The reaction SiH4(g) + Cl* → H* + SiH3Cl(g) (exchange with a surface group; the two bonds swap partners) at a surface Si atom on chlorine-terminated Si(111) surface (1.15 nm² slab cell) was studied in transition-state theory on rev-vdW-DF2//r²SCAN+rVV10 (remark: not checked against measurements), where its log10(rate/s⁻¹) per free site from the gas at 1 Torr, 400 °C equals -12.1, its log10(rate/s⁻¹) per free site from the gas at 1 Torr, 600 °C equals -8.7, its log10(rate/s⁻¹) per free site from the gas at 1 Torr, 800 °C equals -6.6 and its log10(rate/s⁻¹) per free site from the gas at 1 Torr, 1000 °C equals -5.1.
Within transition-state theory on r²SCAN+rVV10, the reaction O-SiMe2(NMe2)* + O3 → O-SiMe2(NMeCH2-OOOH)* (oxidant's insertion; following O-H* + SiMe2(NMe2)2 → O-SiMe2(NMe2)* + HNMe2; the grafted Si is bonded to one O of the surface) on silanol-terminated SiO2(101) in the α-cristobalite structure, αOH = 4.9 OH/nm² (single silanols only) (1.63 nm² slab cell) (remark: not checked against measurements; a lower path may exist; one determinant describes ozone poorly) is found to have a log10(rate/s⁻¹) per free site from the gas at 1 Torr, 300 °C of 4.7 and a log10(rate/s⁻¹) per free site from the gas at 1 Torr, 400 °C of 4.3.